Compound	Symmetry	System	Method	Remark	Result	measured
CaO	P63/mmc	(0001) surface, 9.5 Å film	rigid-ion Morse (force field)	-	surface energy 0.68 J/m²	CaO (Fm-3m): mean surface energy 1.31 J/m² (298 K, surface enthalpy)
TiNb₂B₂	P4/mbm	(100) slab, 12.2 Å thick film	r²SCAN	-	mean distance to the nearest neighbour 2.153 Å; distance between the film's outermost nuclei 11.15 Å; shortest distance between two atoms 1.753 Å	-
ZrTaC₂	P3m1	neutral zirconium vacancy (site 3 of 3), 36-atom cell, chemical potentials of the pure elements	r2SCAN+SOC	-	defect formation energy 7.63 eV	-
D022 TaAl₃	-	lithium substitutional on aluminum (site 1 of 2), 1 out of 27	HSE	-	substitution energy 0.87 eV	-
Sr2Co3O5	Immm	-	PET-OMat-S (machine-learned potential)	-	volume 13.1 Å³ per atom	-
Y₃AlSe₂	-	(001) slab, roughly 13 angstroms thick, using the ordered phase's crystallographic axes, outermost yttrium atoms replaced by scandium	HSE12s	-	work function 3.12 eV	-
RhPtNiAl₃	P4mm	-	GGA-PBEsol	-	computed band gap 0.00 eV	-
Pd₄Au₄Bi	-	(100) slab, roughly 9 angstroms thick, using the ordered phase's crystallographic axes, outermost gold atoms replaced by lithium	HISS	-	computed band gap 0.00 eV	-
Zr₁₀CrSb₄As	C2	neutral zirconium vacancy (6-fold site), 32-atom cell, chemical potentials of the pure elements	GGA-PBEsol	-	defect formation energy 1.18 eV	-
ScRh₃C	Pm-3m	titanium substitutional on scandium, 1 out of 8	SevenNet-0 (machine-learned potential)	-	substitution energy 1.22 eV	-
AcGaF6	R-3m	-	r²SCAN	-	mean electron mass 0.48 electron masses	-
YAuSi	Cmc21	-	r²SCAN	-	lattice constant a 4.253 Å; lattice constant b 7.348 Å; lattice constant c 7.945 Å; density 8.399 g/cm³; mean distance to the nearest neighbour 2.679 Å; mean distance from Si to its 3 nearest neighbours 2.453 Å	-
Ba₅Hf₄S₁₃	I4/mmm	calcium substitutional on barium (site 2 of 3), 1 out of 10	PET-OMat-S (machine-learned potential)	-	substitution energy 1.27 eV	-
Ca₃YZr₂N₆	-	(010) slab, ~10 Å slab cut parallel to {11-20} of the hexagonal parent structure, with Mg occupying the outermost Ca sites	HSE	-	computed band gap 0.00 eV	-
RuNi₂Pt₃	Amm2	-	SevenNet-0 (machine-learned potential)	-	bulk modulus 228 GPa	-
Rh3CuZn2	-	(010) film, about 13 Å thick ({110} on the underlying cubic axes), with Ni for the outermost Cu	GGA-PBEsol	doubtful	net moment 0.13 μB per atom	-
AuSn2Bi	R3m	(11-20) surface, 8.5 Å film	WC	doubtful	density of states within about 0.2 eV of the Fermi level 0.606 states/eV per atom	-
Ba₂Au₃Zn₄Sn	C222	copper substitutional on zinc (site 2 of 3), 1 out of 12	r2SCAN+rVV10	-	substitution energy 0.55 eV	-
Sc₈N₅	R-3m	neutral scandium interstitial, in the scandium-rich limit, using a cell of 52 atoms	GGA-PBEsol	-	defect formation energy 4.67 eV	-
FeGa₃	P4₂/mnm	manganese substitutional on gallium (3-fold site), 1 out of 24	r2SCAN+rVV10	doubtful	computed widest gap near the Fermi level 0.215 eV; computed gap between filled and empty levels 0.215 eV	-
Lu2MoO6	I-42m	(101) surface, 15.4 Å film	r²SCAN	-	ionization potential 6.69 eV	-
CaLaSe2	I41/amd	neutral Ca vacancy, 32-atom cell	r²SCAN	-	density of states within about 0.4 eV of the Fermi level 0.381 states/eV per atom	-
Ti₃Ru	Immm	(100) slab, 9.2 Å thick film	HSEsol	-	computed band gap 0.00 eV	-
AgIn₂SbTe₂	Cmc2₁	(100) slab, 13.7 Å thick film	r²SCAN	-	electron affinity 4.01 eV	-